Simulation summary

Calculations on the reaction SiCl3CH3(g) → SiCl2CH3* + Cl* (dissociative adsorption; SiCl2CH3 goes to the C atom and Cl to the Si atom) at an atom of a step's edge and a top atom bonded to it (bare Si and bare C) on otherwise H-terminated 4H-SiC(000-1) with bilayer steps (surface supercell of 2.62 nm²) with r²SCAN+rVV10 yield a TS distance between the Si and C atoms that become bonded of 3.01 Å, a TS distance between the Cl and Si atoms that become bonded of 2.53 Å, a d(Si–Cl) at the TS (bond cleaved) of 2.15 Å and a lower bound on ν‡ (imaginary mode, absolute value) of 77 cm⁻¹.